Computed values

## trigonal SnPtSe$_4$ (tin platinum selenide) in P3m1
TPSS results
remark: doubtful: it includes the strain energy of another functional's geometry
enthalpy of formation: -0.4 eV/atom

## hexagonal Sc$_2$AlP$_3$ (scandium aluminum phosphide) in P$\bar{6}$m2
SevenNet-l3i5 (machine-learned potential) results
enthalpy of formation: -1.0 eV/atom